Calculated properties

orthorhombic In<sub>6</sub>PSb<sub>5</sub> (No. 21) by DFT (PBEsol) (remark: without LO-TO splitting) → ω<sub>max</sub>(Γ) 284 cm⁻¹
K4SiGeP4 (I222) by SevenNet-0 (machine-learned potential) → Voigt–Reuss–Hill shear modulus 11.40 GPa, modulus of elasticity (Hill average) 29.57 GPa, isotropic Poisson ratio (VRH) 0.297, aggregate compressional wave velocity V<sub>P</sub> 4.176 km/s, transverse wave speed c<sub>T</sub> in a polycrystalline solid 2.245 km/s, Debye temperature from elastic constants 245.8 K
hexagonal scandium titanium boride (ScTi<sub>2</sub>B<sub>6</sub>) (No. 191), fixed ScV<sub>2</sub>B<sub>6</sub> cell by r2SCAN-L → theoretical electronic band gap 0.00 eV
Li3SbS4 (I-42m) by RPA@r2SCAN → formation energy -1.09 eV per atom
cubic trichromium silicide (No. 223) by PET-OMAD-S (machine-learned potential) (remark: without LO-TO splitting) → ω<sub>max</sub>(Γ) 419 cm⁻¹
trigonal intermetallic Ti<sub>3</sub>Zn<sub>2</sub>Ga (No. 164), fixed Sc<sub>3</sub>Zn<sub>2</sub>Ga cell by hybrid DFT (HSE06) → theoretical electronic band gap 0.00 eV
Rb2In2PbSn (P4mm), +5.4% shear strain between [001] and [110] by OFR2 → theoretical electronic band gap 0.00 eV
orthorhombic nickel telluride (Ni<sub>2</sub>Te) (No. 63), +1.5% biaxial strain parallel to (010) by DFT (r2SCAN) → theoretical electronic band gap 0.00 eV
rhombohedral intermetallic Fe<sub>2</sub>Ni<sub>2</sub>Ga (No. 166) by SevenNet-0 (machine-learned potential) → Voigt–Reuss–Hill shear modulus 39.55 GPa, modulus of elasticity (Hill average) 108.5 GPa, C<sub>11</sub> 230.1 GPa, C<sub>12</sub> 114.3 GPa, C<sub>13</sub> 84.42 GPa, C<sub>33</sub> 242.7 GPa
B19 VPt (Pmma) by PBEsol+DMFT → max. long-lived d moment (PM state) 0.494 Bohr magnetons, highest instantaneous on-site magnetic moment of the d electrons 1.973 Bohr magnetons, quasi-particle mass in units of the bare band mass 1.500
Sn3GeS2Se6 (P3m1) by DFT-LDA → average volume per atom 23.1 Å³ per atom
hexagonal tungsten niobium germanide (WNbGe<sub>2</sub>) (No. 187) by optB88-vdW → average volume per atom 17.0 Å³ per atom
tetragonal manganese cobalt germanide (Mn<sub>3</sub>Co<sub>4</sub>Ge) (No. 139), +1.6% biaxial strain parallel to (100) by PBEsol+DMFT → max. long-lived d moment (PM state) 3.408 Bohr magnetons, highest instantaneous on-site magnetic moment of the d electrons 3.590 Bohr magnetons
AgAlTe2 (P-4m2) by hybrid DFT (HSE06) → theoretical electronic band gap 1.43 eV; vs lab value: AgAlTe2 (chalcopyrite, I-42d): band gap = 2.35 eV
Ba2La4S7O (R3m) by hybrid DFT (HSE06) (remark: doubtful: it includes the strain energy of another functional's geometry) → mixing energy relative to BaLa<sub>2</sub>O<sub>4</sub> and BaLa<sub>2</sub>S<sub>4</sub> in the Fd-3m structure 29.26 meV/atom
orthorhombic intermetallic Ti<sub>3</sub>Mo<sub>3</sub>Al<sub>2</sub> (No. 25) by DFT (PBEsol) → electronic DOS in a window of about ±0.2 eV centered on the Fermi energy 1.332 states/eV per atom, Voigt–Reuss–Hill shear modulus 44.48 GPa, modulus of elasticity (Hill average) 122.7 GPa, isotropic Poisson ratio (VRH) 0.380, aggregate compressional wave velocity V<sub>P</sub> 5.912 km/s, transverse wave speed c<sub>T</sub> in a polycrystalline solid 2.602 km/s